CrNiO4 [Cmcm] by DFT (r2SCAN) → magnetization M 0.00 Bohr magnetons per atom
monoclinic TiBa2O4 by r²SCAN+U → magnetization M 0.00 Bohr magnetons per atom
huntite-type YGa3B4O12 by r²SCAN+rVV10 → magnetization M 0.00 Bohr magnetons per atom
HfGeS4 [Pnma] by HSEsol → magnetization M 0.00 Bohr magnetons per atom
LaB3O6 [P6_3] by DFT (r2SCAN) → magnetization M 0.00 Bohr magnetons per atom
SrNiH3 [Pm-3m] by DFT (r2SCAN) → magnetization M 0.00 Bohr magnetons per atom
VLi2O3 [C2/m] by r²SCAN+U → magnetization M 0.00 Bohr magnetons per atom
NbTaPo4Te2 [Amm2] by r²SCAN+rVV10 → magnetization M 0.00 Bohr magnetons per atom
Mg6LuKSe2S6 [R-3m] by hybrid DFT (HSE06) → magnetization M 0.00 Bohr magnetons per atom
Bi3SbS6 [C2/m] by r²SCAN+D4 → magnetization M 0.00 Bohr magnetons per atom
In2BeS4 [Fd-3m] by DFT (r2SCAN) → magnetization M 0.00 Bohr magnetons per atom
SnSe2 [I-42d] by r²SCANh → magnetization M 0.00 Bohr magnetons per atom